First-principles data

With r2SCAN+U+rVV10, we obtain for CoMn₂S₃ in I4̄2d a largest atom-resolved magnetic moment of 4.26 μB, a spontaneous magnetization of 0.19 T and a lowest energy among non-FM spin configurations, referenced to FM of -129 meV per magnetic atom.

With r2SCAN, we obtain for Cr₃Ni₃V in Cm (remark: the magnetic order is undecided) a largest atom-resolved magnetic moment of 2.63 μB, a spontaneous magnetization of 0.07 T and a Fermi-level spin polarization magnitude of 0.00 %.

Calculations on CoMoPt₂ in C2/m with r2SCAN (remark: the magnetic order is undecided) yield a largest atom-resolved magnetic moment of 2.11 μB, a spontaneous magnetization of 0.41 T, a Fermi-level spin polarization magnitude of 23 % and a lowest energy among non-FM spin configurations, referenced to FM of 0.0 meV per magnetic atom.

With r2SCAN+U, we obtain for FeOsO4 in P-421m a largest atom-resolved magnetic moment of 3.91 μB, a spontaneous magnetization of 0.00 T and a lowest energy among non-FM spin configurations, referenced to FM of -82 meV per magnetic atom.

With r2SCAN+rVV10, we obtain for IrO₄Sn in P2/m a largest atom-resolved magnetic moment of 0.30 μB, a spontaneous magnetization of 0.00 T, a Fermi-level spin polarization magnitude of 0.00 % and a lowest energy among non-FM spin configurations, referenced to FM of -11 meV per magnetic atom.

Calculations on AlFe₃YZr in P6₃mc with r2SCAN yield a largest atom-resolved magnetic moment of 2.52 μB, a spontaneous magnetization of 0.00 T, a Fermi-level spin polarization magnitude of 0.00 % and a lowest energy among non-FM spin configurations, referenced to FM of -76 meV per magnetic atom.

With r2SCAN, we obtain for BaFeTe₃ in Aea2 a largest atom-resolved magnetic moment of 3.24 μB, a spontaneous magnetization of 0.00 T and a lowest energy among non-FM spin configurations, referenced to FM of -69 meV per magnetic atom.

Calculations on Ga₂O₆Ru in P4₂/mnm with r2SCAN (remark: the magnetic order is undecided) yield a largest atom-resolved magnetic moment of 1.08 μB, a spontaneous magnetization of 0.25 T, a Fermi-level spin polarization magnitude of 81 % and a lowest energy among non-FM spin configurations, referenced to FM of 1 meV per magnetic atom.

With r2SCAN, we obtain for AuGaMn₆Nb₄ in P3̄m1 a largest atom-resolved magnetic moment of 3.21 μB, a spontaneous magnetization of 0.00 T, a Fermi-level spin polarization magnitude of 0.00 % and a lowest energy among non-FM spin configurations, referenced to FM of -169 meV per magnetic atom.

With r2SCAN+U, we obtain for Li2WTcO6 in R3 a largest atom-resolved magnetic moment of 1.65 μB, a spontaneous magnetization of 0.00 T and a lowest energy among non-FM spin configurations, referenced to FM of -1 meV per magnetic atom.

With r2SCAN, we obtain for Sr5C2Te in Cm (remark: the magnetic order is undecided) a largest atom-resolved magnetic moment of 0.12 μB, a spontaneous magnetization of 0.02 T and a Fermi-level spin polarization magnitude of 22 %.

With r2SCAN, we obtain for BaLa₃O₃ in P4/nmm (remark: the magnetic order is undecided) a largest atom-resolved magnetic moment of 0.18 μB, a spontaneous magnetization of 0.01 T and a Fermi-level spin polarization magnitude of 4 %.

With r2SCAN, we obtain for thiospinel FeS₄Sc₂ a largest atom-resolved magnetic moment of 3.35 μB, a spontaneous magnetization of 0.00 T and a lowest energy among non-FM spin configurations, referenced to FM of -3 meV per magnetic atom.

Calculations on CoCr₅Ga₂ in P4/mmm with r2SCAN yield a largest atom-resolved magnetic moment of 2.82 μB, a spontaneous magnetization of 0.32 T and a Fermi-level spin polarization magnitude of 73 %.

With r2SCAN, we obtain for H₃LaO₆Sr₂Ti₃ in P6₃/mmc a largest atom-resolved magnetic moment of 0.50 μB, a spontaneous magnetization of 0.00 T, a Fermi-level spin polarization magnitude of 0.00 % and a lowest energy among non-FM spin configurations, referenced to FM of -10 meV per magnetic atom.

With r2SCAN, we obtain for Mn₂TiZr in Fm3̄m a largest atom-resolved magnetic moment of 3.22 μB, a spontaneous magnetization of 0.66 T and a Fermi-level spin polarization magnitude of 63 %.

Calculations on AlCrCu₂O₄ in P3̄m1 with r2SCAN+U yield a largest atom-resolved magnetic moment of 2.40 μB, a spontaneous magnetization of 0.00 T and a lowest energy among non-FM spin configurations, referenced to FM of -33 meV per magnetic atom.

With r2SCAN+U, we obtain for NiO₅Sr₃ in Immm (remark: the magnetic order is undecided) a largest atom-resolved magnetic moment of 0.52 μB, a spontaneous magnetization of 0.00 T, a Fermi-level spin polarization magnitude of 96 % and a lowest energy among non-FM spin configurations, referenced to FM of 2 meV per magnetic atom.

Calculations on HfTiFe3Ga in R3m with r2SCAN yield a largest atom-resolved magnetic moment of 2.27 μB, a spontaneous magnetization of 0.55 T and a Fermi-level spin polarization magnitude of 7 %.

With r2SCAN, we obtain for Y2Si in P-62m a largest atom-resolved magnetic moment of 0.47 μB, a spontaneous magnetization of 0.30 T, a Fermi-level spin polarization magnitude of 70 % and a lowest energy among non-FM spin configurations, referenced to FM of 31 meV per magnetic atom.

With HSE06, we obtain for Al₂O₇V₂ in C2/c (remark: the magnetic order is undecided) a largest atom-resolved magnetic moment of 0.73 μB, a spontaneous magnetization of 0.19 T and a lowest energy among non-FM spin configurations, referenced to FM of -1 meV per magnetic atom.

Calculations on Fe₄Ni₈Th in I4/mmm with r2SCAN yield a largest atom-resolved magnetic moment of 2.95 μB, a spontaneous magnetization of 1.09 T, a Fermi-level spin polarization magnitude of 52 % and a lowest energy among non-FM spin configurations, referenced to FM of 36 meV per magnetic atom.

Calculations on MnN₆V₁₁ in Cm with r2SCAN (remark: the magnetic order is undecided) yield a largest atom-resolved magnetic moment of 2.66 μB, a spontaneous magnetization of 0.14 T, a Fermi-level spin polarization magnitude of 11 % and a lowest energy among non-FM spin configurations, referenced to FM of -1 meV per magnetic atom.

With r2SCAN, we obtain for Ca₂Co₁₂P₇ in P6̄ a largest atom-resolved magnetic moment of 1.36 μB, a spontaneous magnetization of 0.35 T, a Fermi-level spin polarization magnitude of 45 % and a lowest energy among non-FM spin configurations, referenced to FM of 22 meV per magnetic atom.